wurtzite AlN, scandium-hydrogen pair (Sc_{Al}–H_{i}), charge 0, spin 1/2, about Cs symmetry, nucleus: Sc with 1 H at 2.03 Å and 4 N at 2.05 to 2.11 Å, part of the defect, 2.03 Å from the atom with the most spin by DD-PBE0 on HSE06 geometries (remark: not checked against measurements; this charge is never the stable one) -> quadrupole coupling eQVzz/h of ⁴⁵Sc -16.1 MHz
baddeleyite (O2Zr), scandium-scandium pair (Sc_{Zr}–Sc_{Zr}), charge -1, spin 1/2, about C1 symmetry, nucleus: Sc with 7 O at 2.06 to 2.27 Å, part of the defect, 2.15 Å from the atom with the most spin by r²SCAN on HSE06 geometries (remark: not checked against measurements; this charge is never the stable one) -> quadrupole coupling eQVzz/h of ⁴⁵Sc -4.79 MHz
4H-CSi, phosphorus-scandium pair (P_{Si}–Sc_{Si}), 4H polytype, charge +1, spin 1/2, on the quasi-cubic site of Si and the quasi-cubic site of Si, about C1 symmetry, nucleus: Sc with 5 C at 2.09 to 2.93 Å, part of the defect, 2.15 Å from the atom with the most spin by DD-PBE0 on HSE06 geometries (remark: not checked against measurements) -> quadrupole coupling eQVzz/h of ⁴⁵Sc -11.2 MHz